Simulation summary

Task: estimate the r2SCAN+D3(BJ) result for a sheet of Ga2Te5 (space group Cmc21) (1-layer).
Answer: formation energy -0.2 eV per atom

Q: What does HSE06 give for vacancy-ordered double perovskite Cs2TeBr6?
A: The formation energy is -1.2 eV per atom.